| Crystal | Case | Theory | Remark | Lower limit of log10 of the uptake-rate ratio Cu(111)/SiO2 at 150 °C | Lower limit of log10 of the uptake-rate ratio Cu(111)/SiO2 at 250 °C | Lower limit of log10 of the uptake-rate ratio Cu(111)/SiO2 at 350 °C | Orders of magnitude by which uptake on Cu(111) is faster than on SiO2 at 150 °C, upper limit | Orders of magnitude by which uptake on Cu(111) is faster than on SiO2 at 250 °C, upper limit | Orders of magnitude by which uptake on Cu(111) is faster than on SiO2 at 350 °C, upper limit |
|---|---|---|---|---|---|---|---|---|---|
| bare Cu(111) versus amorphous SiO2 with 4.1 OH per nm² | initial uptake of (cyclopentadienyl)trimethoxohafnium with no inhibitor, precursor at 10 Pa | transition-state theory on rev-vdW-DF2//r2SCAN+rVV10 (no better than guessing on published processes) | this method missed its lab check on sticking probabilities; first steps on ideal surfaces, not a film's selectivity; one patch of a glass that a learned potential made; the limits are for a further step that takes 1 s or no time; the slab has a lower form; this approach missed its lab check on selectivity | -7.9 | -9.7 | -9.7 | -6.7 | -6.6 | -5.5 |